Calculated properties

SevenNet-0 (machine-learned potential) gives intermetallic IrPd₃ (space group Pm3̄m, no. 221) a B_0 of 192 GPa.

PBEsol gives CsAg₂YCl₆ (cesium silver yttrium chloride) (space group R3̄, no. 148) a B_0 of 14 GPa.

r2SCAN predicts that Ca2PdAl3 (space group R-3m) has a mean atomic volume of 20 Å3/atom.

AM05 predicts that GaInSSe₂ (space group Cc, no. 9) (-1.5% (010) biaxial strain) has a calculated minimum direct band gap of 1.105 eV.

SevenNet-0 (machine-learned potential) gives Hf10PbSi (space group C2/m) (on the lattice of Ti10PbSi) (remark: doubtful: it relaxed to a cell whose proportions differ from the given one's by over 8%; without LO-TO splitting) a highest optical phonon frequency at Γ of 365 cm^-1.

r2SCAN predicts that Co (space group R3̄m, no. 166) has a lowest Γ-point phonon frequency excluding acoustic modes (imaginary reported as negative) of 107.1 cm^-1.

HSE06 gives BaCd₃O₄ (barium cadmium oxide) (space group Cmmm, no. 65) a mean atomic volume of 18 Å3/atom.

HSE06 predicts that HfSiC2 (space group P63mc) (at 2.5 GPa) has a calculated VBM–CBM gap of 1.8 eV.

r2SCAN predicts that ordered Cu₅Sn₀.₅Ge₀.₅ (space group C2/m, no. 12) (P = 1.5 GPa) has a calculated VBM–CBM gap of 0.0 eV.

PBEsol gives Hf₃N₄ (hafnium nitride) (space group C2/m, no. 12) (-2.25% (001) biaxial strain) an E_strained − E_unstrained of 17.48 meV/atom and a direction-averaged in-plane stress σ_ip (positive for tension) of -9.870 GPa.

r2SCAN gives TiSi3Ge4 (space group Pm) a ⟨d_NN⟩ (Ti site, 4-fold coordination) of 2.540 Å.

PBEsol gives intermetallic CrZnAl₂ (space group I4̄m2, no. 119) (remark: without LO-TO splitting) a highest optical phonon frequency at Γ of 353 cm^-1.

MACE-MPA-0 (machine-learned potential) gives Pd₂La₂O₃N (space group Fmmm, no. 69) a B_0 of 135 GPa.

r2SCAN gives intermetallic NiAuIn (space group Imma, no. 74) a lowest Γ-point phonon frequency excluding acoustic modes (imaginary reported as negative) of 21.65 cm^-1.

PBEsol gives intermetallic BaCu₂Al (space group R3̄m, no. 166) (+2.25% [0001] uniaxial strain) an electronic DOS in a window of about ±0.2 eV centered on the Fermi energy of 0.510 states/eV per atom, an average Fermi velocity of 5.743 10⁵ m/s, an E_strained − E_unstrained of 2.290 meV/atom and a uniaxial normal stress (compression negative) of 1.611 GPa.

SevenNet-l3i5 (machine-learned potential) gives intermetallic WCu₅Al₄ (space group P4/mmm, no. 123) (remark: doubtful: it relaxed to a cell whose proportions differ from the given one's by over 8%) a lowest Γ-point phonon frequency excluding acoustic modes (imaginary reported as negative) of 35.60 cm^-1.